First-principles data

1. monoclinic ZrO2, complex of O-site F and O-site F (F_O–F_O), charge +1, spin 1/2, on the O site with 3 Zr at a mean 2.09 Å and the O site with 3 Zr at a mean 2.09 Å, about C1 symmetry, nucleus: O with 4 Zr at 2.13 to 2.30 Å, 2.13 Å from the atom with the most spin: HSE06 principal component of A(¹⁷O) with the smallest absolute value 7.03 MHz, intermediate-magnitude principal value of the ¹⁷O hyperfine tensor 9.57 MHz, ¹⁷O A-tensor eigenvalue of largest magnitude -13.8 MHz, core-polarisation term of the isotropic ¹⁷O HFCC 3.71 MHz